Calculations on free carriers (electrons) in CaMg<sub>2</sub>N<sub>2</sub> (P-3m1) with HSE06+SOC yield a maximum power factor per unit relaxation time (PF/τ) for Seebeck magnitudes ≥ 100 μV/K at 300 K of 2.0 ×10¹⁰ W/(m K² s) and a maximum power factor per unit relaxation time (PF/τ) for Seebeck magnitudes ≥ 100 μV/K at 600 K of 29 ×10¹⁰ W/(m K² s).
With r2SCAN+SOC, we obtain for p-type conduction in Ca<sub>2</sub>RuH<sub>6</sub> (Fm-3m) (remark: The holes are so heavy that they may hop rather than move in bands, which the calculation assumes) a (PF/τ)_max (300 K) of 7.6 ×10¹⁰ W/(m K² s), a (PF/τ)_max (600 K) of 7.0 ×10¹⁰ W/(m K² s) and a (PF/τ)_max (900 K) of 8.3 ×10¹⁰ W/(m K² s).
Calculations on electrons in YbIn2Se4 (Cccm) with r2SCAN+SOC (remark: The undoped crystal's own electrons and holes change the coefficient by 10 μV/K or more up to 10²⁰ per cm³ at 300 K, up to 10²¹ at 600 K and up to 10²¹ at 900 K, and the second set's often at heavier doping and lower temperature too. Those values hang on the overlap, and on giving electrons and holes the same relaxation time. r2SCAN can close a real gap. HSE06 gives these bands a gap of 0.88 eV) yield a (PF/τ)_max (300 K) of 17 ×10¹⁰ W/(m K² s), a (PF/τ)_max (600 K) of 20 ×10¹⁰ W/(m K² s) and a (PF/τ)_max (900 K) of 24 ×10¹⁰ W/(m K² s).
With HSE06+SOC, we obtain for free carriers (electrons) in K<sub>2</sub>LiAlP<sub>2</sub> (Ibam) a (PF/τ)_max (300 K) of 13 ×10¹⁰ W/(m K² s), a (PF/τ)_max (600 K) of 34 ×10¹⁰ W/(m K² s) and a (PF/τ)_max (900 K) of 54 ×10¹⁰ W/(m K² s).
With HSE06+SOC, we obtain for p-type conduction in Sr<sub>2</sub>Zr<sub>7</sub>O<sub>16</sub> (R-3) a (PF/τ)_max (300 K) of 6.5 ×10¹⁰ W/(m K² s), a (PF/τ)_max (600 K) of 12 ×10¹⁰ W/(m K² s) and a (PF/τ)_max (900 K) of 16 ×10¹⁰ W/(m K² s).
With HSE06+SOC, we obtain for free carriers (electrons) in half-Heusler MgAgSb a (PF/τ)_max (300 K) of 0.64 ×10¹⁰ W/(m K² s), a (PF/τ)_max (600 K) of 2.6 ×10¹⁰ W/(m K² s) and a (PF/τ)_max (900 K) of 5.7 ×10¹⁰ W/(m K² s).
Calculations on holes in AgCO2 (P21/c) with HSE06+SOC yield a (PF/τ)_max (300 K) of 30 ×10¹⁰ W/(m K² s), a (PF/τ)_max (600 K) of 40 ×10¹⁰ W/(m K² s) and a (PF/τ)_max (900 K) of 42 ×10¹⁰ W/(m K² s).
Calculations on electrons in CdGeN2 (Pna21) with r2SCAN+SOC yield a (PF/τ)_max (300 K) of 1.6 ×10¹⁰ W/(m K² s), a (PF/τ)_max (600 K) of 4.3 ×10¹⁰ W/(m K² s) and a (PF/τ)_max (900 K) of 7.8 ×10¹⁰ W/(m K² s).
Calculations on p-type conduction in AgNbTeO<sub>6</sub> (P-31c) with r2SCAN+SOC (remark: The undoped crystal's own electrons and holes change the coefficient by 10 μV/K or more up to 10¹⁸ per cm³ at 600 K and up to 10¹⁹ at 900 K, and the second set's often at heavier doping and lower temperature too. Those values, of which some even have their sign reversed, hang on the gap, and on giving electrons and holes the same relaxation time. r2SCAN usually makes a gap too narrow. HSE06 gives these bands a gap of 1.99 eV) yield a (PF/τ)_max (300 K) of 15 ×10¹⁰ W/(m K² s), a (PF/τ)_max (600 K) of 23 ×10¹⁰ W/(m K² s) and a (PF/τ)_max (900 K) of 24 ×10¹⁰ W/(m K² s).
With r2SCAN+SOC, we obtain for p-type conduction in KLi<sub>6</sub>BiO<sub>6</sub> (R-3m) a (PF/τ)_max (300 K) of 41 ×10¹⁰ W/(m K² s), a (PF/τ)_max (600 K) of 64 ×10¹⁰ W/(m K² s) and a (PF/τ)_max (900 K) of 71 ×10¹⁰ W/(m K² s).
Calculations on holes in Sr3Al3N5 (P-1) with r2SCAN+SOC yield a (PF/τ)_max (300 K) of 11 ×10¹⁰ W/(m K² s), a (PF/τ)_max (600 K) of 13 ×10¹⁰ W/(m K² s) and a (PF/τ)_max (900 K) of 14 ×10¹⁰ W/(m K² s).
With r2SCAN+SOC, we obtain for free carriers (electrons) in TiO<sub>2</sub>(B) a (PF/τ)_max (300 K) of 9.2 ×10¹⁰ W/(m K² s), a (PF/τ)_max (600 K) of 22 ×10¹⁰ W/(m K² s) and a (PF/τ)_max (900 K) of 29 ×10¹⁰ W/(m K² s).
With HSE06+SOC, we obtain for electrons in Zr2Ni2AlSb (I-42d) a (PF/τ)_max (300 K) of 13 ×10¹⁰ W/(m K² s), a (PF/τ)_max (600 K) of 34 ×10¹⁰ W/(m K² s) and a (PF/τ)_max (900 K) of 56 ×10¹⁰ W/(m K² s).
With r2SCAN+SOC, we obtain for holes in Zn2Ta2O7 (C2/m) a (PF/τ)_max (300 K) of 14 ×10¹⁰ W/(m K² s), a (PF/τ)_max (600 K) of 28 ×10¹⁰ W/(m K² s) and a (PF/τ)_max (900 K) of 35 ×10¹⁰ W/(m K² s).
With HSE06+SOC, we obtain for free carriers (electrons) in Nowotny–Juza LiZnAs a (PF/τ)_max (300 K) of 8.4 ×10¹⁰ W/(m K² s), a (PF/τ)_max (600 K) of 24 ×10¹⁰ W/(m K² s) and a (PF/τ)_max (900 K) of 45 ×10¹⁰ W/(m K² s).
With r2SCAN+SOC, we obtain for p-type conduction in Lu<sub>2</sub>Hf<sub>2</sub>O<sub>7</sub> (C2/m) a (PF/τ)_max (300 K) of 7.2 ×10¹⁰ W/(m K² s), a (PF/τ)_max (600 K) of 12 ×10¹⁰ W/(m K² s) and a (PF/τ)_max (900 K) of 13 ×10¹⁰ W/(m K² s).
With HSE06+SOC, we obtain for free carriers (electrons) in Sn<sub>2</sub>P<sub>2</sub>S<sub>6</sub> (R-3) a (PF/τ)_max (300 K) of 20 ×10¹⁰ W/(m K² s), a (PF/τ)_max (600 K) of 42 ×10¹⁰ W/(m K² s) and a (PF/τ)_max (900 K) of 57 ×10¹⁰ W/(m K² s).
With r2SCAN+SOC, we obtain for p-type conduction in Bi<sub>2</sub>O<sub>3</sub> (P2<sub>1</sub>/c) a (PF/τ)_max (300 K) of 7.6 ×10¹⁰ W/(m K² s), a (PF/τ)_max (600 K) of 12 ×10¹⁰ W/(m K² s) and a (PF/τ)_max (900 K) of 12 ×10¹⁰ W/(m K² s).
With HSE06+SOC, we obtain for p-type conduction in Cs<sub>2</sub>In<sub>3</sub> (I4/mmm) a maximum power factor per unit relaxation time (PF/τ) for Seebeck magnitudes ≥ 100 μV/K at 900 K of 15 ×10¹⁰ W/(m K² s).
With r2SCAN+SOC, we obtain for p-type conduction in Ag<sub>3</sub>AsO<sub>4</sub> (R3c) (remark: The undoped crystal's own electrons and holes change the coefficient by 10 μV/K or more up to 10¹⁸ per cm³ at 300 K, up to 10²⁰ at 600 K and up to 10²⁰ at 900 K, and the second set's often at heavier doping and lower temperature too. Those values, of which some even have their sign reversed, hang on the gap, and on giving electrons and holes the same relaxation time. r2SCAN usually makes a gap too narrow. HSE06 gives these bands a gap of 1.40 eV) a (PF/τ)_max (300 K) of 17 ×10¹⁰ W/(m K² s), a (PF/τ)_max (600 K) of 22 ×10¹⁰ W/(m K² s) and a (PF/τ)_max (900 K) of 21 ×10¹⁰ W/(m K² s).
Calculations on free carriers (electrons) in K<sub>2</sub>ReH<sub>9</sub> (P-62m) with r2SCAN+SOC yield a (PF/τ)_max (300 K) of 19 ×10¹⁰ W/(m K² s), a (PF/τ)_max (600 K) of 25 ×10¹⁰ W/(m K² s) and a (PF/τ)_max (900 K) of 24 ×10¹⁰ W/(m K² s).
Calculations on p-type conduction in K<sub>4</sub>SrU<sub>3</sub>O<sub>12</sub> (Im-3m) with r2SCAN+SOC yield a (PF/τ)_max (300 K) of 11 ×10¹⁰ W/(m K² s), a (PF/τ)_max (600 K) of 24 ×10¹⁰ W/(m K² s) and a (PF/τ)_max (900 K) of 29 ×10¹⁰ W/(m K² s).
With HSE06+SOC, we obtain for conduction-band electrons in UH12C8O6 (P-1) (remark: The electrons are so heavy that they may hop rather than move in bands, which the calculation assumes) a (PF/τ)_max (300 K) of 0.54 ×10¹⁰ W/(m K² s), a (PF/τ)_max (600 K) of 0.34 ×10¹⁰ W/(m K² s) and a (PF/τ)_max (900 K) of 0.26 ×10¹⁰ W/(m K² s).
With HSE06+SOC, we obtain for free carriers (electrons) in Cu<sub>2</sub>HfSe<sub>3</sub> (C2/m) a maximum power factor per unit relaxation time (PF/τ) for Seebeck magnitudes ≥ 100 μV/K at 300 K of 6.4 ×10¹⁰ W/(m K² s).